Simulation summary

zinc-blende AlP (space group F-43m), +0.75% biaxial strain in the (001) plane; PET-OMAD-S (machine-learned potential); lowest optical phonon frequency at Γ (imaginary shown as negative): 427.0 1/cm